{"compound": "platinum thermal ALD on the Pt(111) surface by alternating PtF6 and Zn(C2H5)2 pulses", "system": "doses: 10 Pa for 2 s then 100 Pa for 10 s, with 5 s purges", "method": "a mean-field microkinetic model on r²SCAN+rVV10//rev-vdW-DF2 (worse than guessing on published processes)", "remark": "this model missed its lab check; saturation is unsure, as dense layers rebuild the surface; no growth of Pt, with solid C favoured; that may be false, as this functional puts deposition too far uphill; the co-reactant alone keeps depositing its own metal; not yet steady", "net Pt loading per cycle at T = 100 °C [atoms/nm²]": 0.00}